First-principles data

perturbation theory (r2SCAN) gives Cd2OS (I-42d) an ε∞ (AMSET input) of 6.1.